Calculated properties

wurtzite GaN [P63mc], Fe–As complex (Fe_Ga–As_N), ground-state configuration in each charge state / DFT (r2SCAN) (remark: not checked against measurements) / relaxation volume (charge -1, Fermi level at the valence band top): 18.1 Å³ / relaxation volume (charge -1, Fermi level at the conduction band bottom): 12.4 Å³ / slope of the formation energy with tensile biaxial strain in the (001) plane (charge -1, Fermi level at the valence band top): -329 meV/% / slope of the formation energy with tensile strain under uniaxial stress along [100] (charge -1, Fermi level at the valence band top, minimum over orientations): -119 meV/% / slope of the formation energy with tensile strain under uniaxial stress along [100] (charge -1, Fermi level at the valence band top, maximum over orientations): -107 meV/%